First-principles data

Calculations on one HF molecule in reduced-density amorphous SiO₂ (at one cell's bottleneck, in a ring of 11 Si and 11 O atoms, centred 2.77 Å from the nearest atom of the undisturbed glass, closest contact H to O 1.93 Å) with transition-state theory on r2SCAN+rVV10 (remark: not checked against measurements; the glass is a bond-switching model; may hold only below about 10^4 Pa; one of the path's saddles is unconfirmed, so the barrier may be too low; a lower path may be missing; uncertain by an order of magnitude or more; a real film may be far more permeable) yield a log10 of the permeability in mol/(m s Pa) (that cell's, dilute gas, 25 °C) of -11.0.

With DFT (r2SCAN), we obtain for an O atom (bonded to 1 Ga and 2 Zn; 3.01 Å from the defect) at interstitial H (charge -1; as H on metal; nearest metals Ga at 1.6 Å, In at 2.1 Å, Zn at 2.6 Å, Zn at 3.2 Å and Zn at 3.3 Å) in amorphous InGaZnO4 (cooled at 3 K/ps) (remark: not checked against measurements; a learned potential made the glass; usually not the lowest form at this charge; includes a lasting rearrangement of the glass; without the cell's charged background, about 0.2 eV higher per unit of positive charge; with the core hole its sign may differ) an initial-state O 1s binding-energy shift (relative to its element's mean in the defect-free film) of -0.24 eV and an initial-state O 1s binding-energy shift (relative to the same atom without the defect) of 0.05 eV.

With RPBE//rev-vdW-DF2, we obtain for the surface reaction CH₃CHCH_ads → CH₃CCH_ads + H_ads on single-crystal Mo(321) (remark: no saddle was found on the path; the top lies below the separated reactants or products) an energy of the proposed path's top above the adsorbed reactant of -0.07 eV.

With PBEsol on r2SCAN+rVV10 geometries, we obtain for a Pbcn HfO₂ (001) slab in vacuum (4 cation layers) (indexed on a 4.9 × 5.7 × 5.2 Å cell, bare) (remark: not checked against measurements) a surface energy (mean of both faces) of 1.7 J/m2, an energy relative to the bulk monoclinic (P21/c) phase of 854.9 meV per cation, an energy of the crystal that it was cut from relative to the bulk monoclinic (P21/c) phase of 133.1 meV per cation and a magnitude of the difference between its faces' vacuum levels of 0.00 eV.